r²SCAN+rVV10 run on rhombohedral Ca₃WO₆ (R-3) finished: me* = 2.07 m0
r²SCAN+rVV10, without spin-orbit coupling, over all directions run on tetragonal MgZnSe₂ (P-4m2) finished: me* = 0.18 m0
r²SCAN+rVV10 run on orthorhombic Ca₂SnO₄ (Pbam) finished: me* = 0.39 m0
r²SCAN+rVV10 run on CsCd(NO3)Br2 (P63/mmc) finished: me* = 1.99 m0
HSE06 with spin-orbit coupling where it matters, over all directions run on orthorhombic MgZr₂O₅ (Cmcm) finished: me* = 1.63 m0
r²SCAN+rVV10 run on rhombohedral MgCdO₂ (R-3m) finished: me* = 0.26 m0
r²SCAN+rVV10, without spin-orbit coupling, over all directions run on pyrite-type MgSe₂ finished: me* = 0.77 m0
r²SCAN, without spin-orbit coupling, over all directions run on Mg2Si5N8 (Cc) finished: me* = 0.44 m0